crystal; space group; system; method; remark; result
zinc blende GeSi; F-43m; erbium-for-silicon substitution (Er_Si), chemically ordered cell, net defect charge -1, Er relaxes away from the substitutional site; r²SCAN; rough, as an atom is too loosely held to be harmonic; "k_stretch(Er–Ge) for the 3 nearest Ge neighbouring Er or its starting site 6.2 eV/Å²; longitudinal spring constant between erbium and its 4th nearest germanium atom among the neighbors of its relaxed and initial positions 4.7 eV/Å²"
gaseous NI⁻; -; quartet, in loosely held pieces, anion of: nitrogen monoiodide; PBE0-D3(BJ)//ωB97X-D3(BJ); -; doublet–quartet electronic energy gap (ED − EQ) 0.27 eV